## Ni6SbTe2 (I4mm), Br-on-Te substitution (8-fold site), 1 in 8
N12 results
N(E) within ~0.4 eV of EF: 0.747 states/eV per atom

## ScURe4 (P6_3mc)
GGA-PBEsol results
D_calc: 16.35 g cm⁻³
average nearest-neighbor distance: 2.747 angstrom
a: 5.294 angstrom
c lattice constant: 8.599 angstrom
average nearest-neighbor distance for uranium atoms: 3.028 angstrom
average nearest-neighbor distance for scandium atoms: 3.080 angstrom